Computed values

AuGaSSe [P6₃mc] was studied in rVV10, where its formation energy per atom equals -0.13 eV atom⁻¹. Within OFR2, the Ag-Cu compound Ag₂Cu [P4/nmm] is found to have a formation energy per atom of 0.05 eV atom⁻¹. Within HSE06 hybrid DFT, the Mg-Ir-Zn compound MgIrZn₂ [I4/mmm] is found to have a formation energy per atom of -0.35 eV atom⁻¹. Within r2SCAN meta-GGA, Ag2CaPbBr6 [R3] is found to have a formation energy per atom of -1.29 eV atom⁻¹. the cesium vanadium arsenide CsVAs₂ [Fd3̄m] was studied in PET-OMAD-S (machine-learned potential), where its formation energy per atom equals -0.18 eV atom⁻¹. Within MS1, Pb2ZrTiO6 [Cm] (remark: doubtful: it includes the strain energy of another functional's geometry) is found to have a formation energy per atom of -2.46 eV atom⁻¹. Within r2SCAN meta-GGA, the calcium iridium germanide CaIr₂Ge₂ [I4/mmm] is found to have a formation energy per atom of -0.73 eV atom⁻¹. Within r²SCAN+D3(BJ)+SOC, CdIn4Sb4S [R3m] is found to have a formation energy per atom of -0.30 eV atom⁻¹. La₆SbAs₂Te₃ [C2/m] was studied in N12, where its formation energy per atom equals -1.45 eV atom⁻¹. Within HSE06 hybrid DFT, the yttrium scandium carbide Y₂Sc₆C [Fm3̄m] (remark: doubtful: it includes the strain energy of another functional's geometry) is found to have a formation energy per atom of -0.05 eV atom⁻¹. the Ba-Au compound BaAu₂ [P6/mmm] was studied in PET-OMat-S (machine-learned potential), where its formation energy per atom equals -0.76 eV atom⁻¹. Within GGA-PBEsol, LaB₂C₂ [I4/mcm] is found to have a formation energy per atom of -0.47 eV atom⁻¹. Within GGA-PBEsol, the yttrium scandium aluminum nitride YSc₄AlN₆ [P3̄m1] is found to have a formation energy per atom of -1.86 eV atom⁻¹. the sodium beryllium phosphide NaBeP [P6₃/mmc] was studied in GGA-PBEsol, where its formation energy per atom equals -0.45 eV atom⁻¹. the Ti-Ni-Cu compound TiNi₂Cu [P4/mmm] was studied in HSE06 hybrid DFT (remark: doubtful: it includes the strain energy of another functional's geometry), where its formation energy per atom equals -0.26 eV atom⁻¹. Within optB88-vdW, the calcium titanium boride CaTiB₄ [P6/mmm] is found to have a formation energy per atom of -0.64 eV atom⁻¹. Li₂BiSbSe₄ [P2/m] was studied in r²SCAN+D3(BJ) (remark: doubtful: it includes the strain energy of another functional's geometry), where its formation energy per atom equals -0.78 eV atom⁻¹. the silver aluminum boride AgAlB₄ [P6/mmm] was studied in r2SCAN meta-GGA, where its formation energy per atom equals 0.15 eV atom⁻¹. the tantalum titanium nitride Ta₃TiN₂ [P3m1] was studied in AM05, where its formation energy per atom equals -1.20 eV atom⁻¹. InGaSe2 [R3m] was studied in HSE06+D3(BJ), where its formation energy per atom equals -0.61 eV atom⁻¹. Within PET-OMat-S (machine-learned potential), In4AlP5 [I-4] is found to have a formation energy per atom of -0.31 eV atom⁻¹. TiNbRu4Al2 [Pmm2] was studied in HSE06 hybrid DFT (remark: doubtful: it includes the strain energy of another functional's geometry), where its formation energy per atom equals -0.52 eV atom⁻¹. Within LAK, Hg₄SSe₂Te [R3m] (remark: doubtful: it includes the strain energy of another functional's geometry) is found to have a formation energy per atom of -0.02 eV atom⁻¹. Within PET-OMAD-S (machine-learned potential), Cd₅Se₃Te₂ [R3m] is found to have a formation energy per atom of -0.47 eV atom⁻¹. Within PET-MAD-S 1.6 (machine-learned potential), KC₂S₂ [I4/mmm] is found to have a formation energy per atom of -0.29 eV atom⁻¹. Pt₄S₅Se₃ [Pm] was studied in vdW-DF-C09 (remark: doubtful: it includes the strain energy of another functional's geometry), where its formation energy per atom equals -0.47 eV atom⁻¹. Sb₂S₂Se [Pnnm] was studied in GGA-PBEsol, where its formation energy per atom equals -0.21 eV atom⁻¹. Within GGA-PBEsol, Fr₂PIBr₄ [I4mm] is found to have a formation energy per atom of -1.15 eV atom⁻¹. Within GGA-PBEsol, the calcium hafnium oxide Ca₃Hf₂O₇ [I4/mmm] is found to have a formation energy per atom of -3.21 eV atom⁻¹. Within RPA@r²SCAN, the Ta-V-Ni compound Ta₂VNi [P4/mmm] is found to have a formation energy per atom of -0.06 eV atom⁻¹. Within r2SCAN meta-GGA, the platinum nickel germanide PtNi₂Ge₄ [R3̄m] is found to have a formation energy per atom of -0.27 eV atom⁻¹. Within SG4, Mg2Cu3Ge [R-3m] is found to have a formation energy per atom of -0.21 eV atom⁻¹.